With r2SCAN, we obtain for the (213) surface of Pd2AgCd (space group I4/mmm) a work function of 4.47 eV.
Calculations on a tetragonal Mg2AuGa8(103) slab (space group P4/mmm) with r2SCAN yield a work function of 4.15 eV.
Calculations on a cubic Fe3Pd(331) slab (space group Fm-3m) with r2SCAN yield a work function of 4.32 eV.
With r2SCAN, we obtain for a tetragonal FeCu(101) slab (space group P4/mmm) a work function of 4.80 eV.
Calculations on a monoclinic Mn2FeC(10-1) slab (space group P21/c) with r2SCAN yield a work function of 4.44 eV.
With r2SCAN, we obtain for a hexagonal close-packed Al(0001) slab a work function of 4.05 eV. Experimentally, Al (phase not stated) has a work function of 4.3 eV (very clean surface, typical value).
Calculations on a trigonal NbMo2Tc3(01-12) slab (space group P-3m1) with r²SCAN+rVV10 yield a work function of 4.10 eV.
With r2SCAN, we obtain for a tetragonal AlTi4N5(110) slab (space group I4/mmm) a work function of 2.75 eV.
With PBEsol, we obtain for the (001) surface of HfTi2Nb3 (space group C2/m) a work function of 3.39 eV.
Calculations on the (100) surface of CeMnO3 (space group Pnma) with r2SCAN yield a work function of 3.59 eV.
With r2SCAN, we obtain for a cubic VWTc2(211) slab (space group Fm-3m) a work function of 4.24 eV.
With PBEsol, we obtain for an orthorhombic ScHfB4(112) slab (space group Immm) a work function of 4.11 eV.
With r2SCAN, we obtain for an orthorhombic TaNbFeOsSb2(100) slab (space group Pmm2) (without spin polarization) a work function of 4.05 eV.
Calculations on the (001) surface of Sc2ZrTe2 (space group I4/mmm) with r2SCAN yield a work function of 4.37 eV.
Calculations on a monoclinic TiAl5(11-2) slab (space group P2/m) with r2SCAN yield a work function of 4.25 eV.
With r²SCAN+rVV10, we obtain for an orthorhombic LaSc2Te4(130) slab (space group Cmcm) a work function of 3.40 eV.
Calculations on a cubic Ti3Cu(111) slab (space group Pm-3n) with PBEsol yield a work function of 3.59 eV.
With r2SCAN, we obtain for a tetragonal ReAlGe(001) slab (space group P4/nmm) a work function of 4.79 eV.
Calculations on an orthorhombic WCoB(013) slab (space group Pnma) (without spin polarization) with r2SCAN yield a work function of 4.75 eV.
Calculations on a trigonal Y2NbC2(01-13) slab (space group P-3m1) with r²SCAN+rVV10 yield a work function of 2.97 eV.
With r2SCAN, we obtain for the (201) surface of Ta2Nb4PtAl (space group Pmmm) a work function of 4.19 eV.
With r²SCAN+rVV10, we obtain for an orthorhombic Ba3Ir(021) slab (space group Cmcm) a work function of 2.42 eV.
With r2SCAN, we obtain for the (111) surface of FeAl2Si (space group P42/mnm) a work function of 4.33 eV.
Calculations on the (001) surface of Cu2GeTe3 (space group Pnma) with r2SCAN yield a work function of 4.97 eV.
Calculations on the (103) surface of BaNi2Ge2 (space group I4/mmm) (no spin) with r2SCAN yield a work function of 3.22 eV.
With r²SCAN+rVV10, we obtain for a hexagonal Re2C(10-10) slab (space group P63/mmc) a work function of 4.99 eV.
Calculations on a trigonal Fe7Co2(01-12) slab (space group P-3m1) with r2SCAN yield a work function of 4.37 eV.
With r2SCAN, we obtain for a hexagonal ordered Ta0.5Nb0.5C(10-12) slab (space group P63/mmc) a work function of 4.17 eV.
With r²SCAN+rVV10, we obtain for a trigonal Na2Ca2N(01-14) slab (space group P-3m1) a work function of 2.77 eV.
With r²SCAN+rVV10, we obtain for the (221) surface of BaPt3Zn2 (space group Cmmm) a work function of 3.58 eV.
With r2SCAN, we obtain for a hexagonal Ti5Sn3(0001) slab (space group P63/mcm) a work function of 3.56 eV.
With r²SCAN+D4, we obtain for a rhombohedral NbH(01-15) slab (space group R-3m) a work function of 4.03 eV.